Al$_3$GaO$_6$ (space group R$\bar{3}$, #148), 50% unlike-species pairs, R$\bar{3}$ ordering
functional: DFT (PBE)
remark: doubtful: it includes the strain energy of another functional's geometry
energy per atom referenced to the R3 atomic arrangement: 3.404 meV per atom